Computed values

Crystal & Space group & Case & Method & Remark & Enthalpy of formation [eV per atom] \\
\hline
SrSn2Se3 & P-3m1 & - & DFT (r2SCAN) & doubtful: it includes the strain energy of another functional's geometry & -1.01 \\
Pt3RhAl4 & Im-3m & - & DFT (PBEsol) & - & -0.97 \\
K2IBr3 & C2/m & - & DFT (PBEsol) & - & -1.33 \\
Sc6ZnTe2 & P-62m & - & PET-OMat-S (machine-learned potential) & - & -0.63 \\
Mg2CdY3Cu3 & Amm2 & - & hybrid DFT (HSE06) & - & -0.27 \\
Nb2CuAl3 & P63/mmc & - & DFT (r2SCAN) & - & -0.49 \\
Ta2S & - & sheet & hybrid DFT (HSE06) & doubtful: it includes the strain energy of another functional's geometry & -0.66 \\
SrLa2Cu6 & P6/mmm & - & rMS-RPBEl & doubtful: it includes the strain energy of another functional's geometry & -0.12 \\
CaMg5Y4 & P4/mmm & - & DFT (r2SCAN) & - & -0.12 \\
Cd4ZnHg3Se4Te4 & Cm & - & DFT (PBEsol) & - & -0.32 \\
MgZnSe2 & Cmmm & - & PET-OMAD-S (machine-learned potential) & - & -0.89 \\
VTa2NbC4 & R3m & - & DFT (r2SCAN) & - & -0.66 \\